First-principles data

a learned potential, on a structure that the potential relaxed and DFT didn't predicts that tantalum nickel hydride (Ta4NiH5) (Cccm) has a volume after relaxation with a machine-learning interatomic potential instead of DFT of 9.28 Å3/atom, an E_f (MLIP energy and geometry, not DFT-relaxed) of -0.117 eV/atom and an energy relative to competing phases from a machine-learning potential, on a geometry optimized with the potential but not with DFT of 74 meV per atom.
r2SCAN meta-GGA gives Ca2Cu5Co4AuGe4O24 (P222) a G-modulus of 125 GPa and a Young's modulus of 316 GPa.